First-principles data

Ag1 Ca4 Cd3 (space group R-3m, rhombohedral) was studied in DFT (r2SCAN), where its PDOS(E_F) of calcium 3d orbitals per eV per atom of Ca equals 0.53, its PDOS(E_F) of silver 4d orbitals per eV per atom of Ag equals 0.023 and its PDOS(E_F) of cadmium 4d orbitals per eV per atom of Cd equals 0.006.
SrNi4Ge4 (space group I4/m) was studied in DFT (r2SCAN), where its PDOS(E_F) of strontium 4d orbitals per eV per atom of Sr equals 0.23, its PDOS(E_F) of nickel 3d orbitals per eV per atom of Ni equals 0.13, its PDOS(E_F) of germanium 4s orbitals per eV per atom of Ge equals 0.014 and its PDOS(E_F) of germanium 4p orbitals per eV per atom of Ge equals 0.12.
MAX-phase Mo2GaC was studied in DFT (r2SCAN), where its PDOS(E_F) of molybdenum 4d orbitals per eV per atom of Mo equals 0.86, its PDOS(E_F) of gallium 4s orbitals per eV per atom of Ga equals 0.086, its PDOS(E_F) of gallium 4p orbitals per eV per atom of Ga equals 0.18 and its PDOS(E_F) of carbon 2p orbitals per eV per atom of C equals 0.12.
Within DFT (r2SCAN), ordered Mg3In0.75Al0.25 (space group P4/mmm, tetragonal) is found to have a PDOS(E_F) of indium 5s orbitals per eV per atom of In of 0.058, a PDOS(E_F) of indium 5p orbitals per eV per atom of In of 0.63 and a PDOS(E_F) of aluminum 3p orbitals per eV per atom of Al of 0.65.